First-principles data

Within harmonic transition-state theory on RPBE//rev-vdW-DF2, the reaction Ru(EtCp)2* → Ru(cyclo[C(CH2CH3)CCHCHCH])(EtCp)* + H* on Ru(10-15) precovered with 5.9 NH per nm² (1.69 nm² cell) (remark: the layer rearranges into a higher form than its reference, and a lower one may exist; the search may have missed a lower arrangement of the layer; the barrier may be too low, as DFT didn't follow the whole path; may be too fast, as any rise to the separated fragments isn't counted) is found to have a log10(reaction probability per collision from the gas) at 300 °C, site blocking by the layer ignored of -22.6.
the reaction Rh(MeCp)(chd)* → Rh(cyclo[C(CH2)CHCHCHCH])(chd)* + H* on Rh(211) precovered with 7.3 CO per nm² (1.78 nm² cell, chd: 1,3-cyclohexadiene) was studied in harmonic transition-state theory on RPBE//rev-vdW-DF2 (remark: the barrier may be too high, as the path starts above the reactants' lowest state; may be too fast, as any rise to the separated fragments isn't counted), where its log10(reaction probability per collision from the gas) at 300 °C, site blocking by the layer ignored equals -22.0.
Within harmonic transition-state theory on RPBE//rev-vdW-DF2, the decomposition of surface-bound CH3CH2I to surface-bound CH2CH2I and H on Mo(110) with 5.3 coadsorbed I atoms per nm² (1.12 nm² cell) (remark: the barrier may be too high, as the path starts above the reactants' lowest state; any barrier to entering the layer is left out; the saddle is mainly another motion than the bond's breaking; further bonds break past the saddle) is found to have a log10(reaction probability per collision from the gas) at 300 °C, site blocking by the layer ignored of -13.8.
Within harmonic transition-state theory on RPBE//rev-vdW-DF2, the reaction Ir(EtCp)(chd)* → Ir(EtCp)* + chd* on Ir(111) precovered with 3.7 NH per nm² (1.61 nm² cell, chd: 1,3-cyclohexadiene) (remark: the layer has a lower arrangement that the search missed; the search may have missed a lower arrangement of the layer; DFT didn't follow the whole path; may be too fast, as any rise to the separated fragments isn't counted) is found to have a log10(reaction probability per collision from the gas) at 300 °C, site blocking by the layer ignored of -21.7.